First-principles data

orthorhombic GaAl₂BN₄ (Aem2, no. 39), neutral Nᵢ center, 32-atom cell, chemical potentials of the pure elements by PBEsol+D3 (remark: doubtful: it includes the strain energy of another functional's geometry) → defect formation energy 3.6 eV
WC-type NbN, (112̄0)-oriented surface, slab thickness = 5.9 Å by r²SCAN+rVV10 → density of states within about 0.2 eV of the Fermi level 0.596 states/eV per atom
alumotantite (AlTaO₄) by HSE06@PBE → theoretical smallest direct gap 5.329 eV
trigonal Nb₂WCN₂ (P3m1, no. 156), (112̄0)-oriented surface, slab thickness = 8.8 Å by DFT (PBE) → density of states within about 0.2 eV of the Fermi level 0.522 states/eV per atom
cubic ordered Ba₀.₇₅Sr₀.₂₅O (Pm3̄m, no. 221) by DFT (r2SCAN) → mean electron mass 0.48 m_e
skippenite (Bi₂Se₂Te) (R3̄m, no. 166), nanosheet, 1-layer slab by DFT (LDA) → cleavage energy 0.3 J/m2
monoclinic ordered WSe₁.₅S₀.₅ (Cm, no. 8) by DFT (r2SCAN) → hole mass (harmonic mean over directions) 0.799 m_e
tetragonal CdPb₃O₄ (P4mm, no. 99), nanosheet, 1-layer slab by rev-vdW-DF2 → cleavage energy 0.3 J/m2